Formula; System; Theory; Remark; lg(r/s⁻¹) per vacant site for reaction from the gas phase at 100 °C and 1 Torr; lg(r/s⁻¹) per vacant site for reaction from the gas phase at 200 °C and 1 Torr; lg(r/s⁻¹) per vacant site for reaction from the gas phase at 300 °C and 1 Torr; lg(r/s⁻¹) per vacant site for reaction from the gas phase at 400 °C and 1 Torr; log_10 k(100 °C) for barrier crossing by the adsorbed reactant (k in s⁻¹); log_10 k(200 °C) for barrier crossing by the adsorbed reactant (k in s⁻¹)
α-cristobalite SiO2(101) with 4.9 single silanols per nm²; "reaction O-AlH2(NEtMe2)* + H2O → O-AlH(OH)(NEtMe2)* + H2 (co-reactant's ligand exchange; following O-H* + AlH3(NEtMe2) → O-AlH2(NEtMe2)* + H2; the grafted Al is bonded to one O of the surface), 1.63 nm² cell"; transition-state theory on HSE06-D3(BJ)//r2SCAN+rVV10; r2SCAN+rVV10 missed its lab check on barriers; 2.6; 2.4; 2.2; 2.1; 4.2; 5.8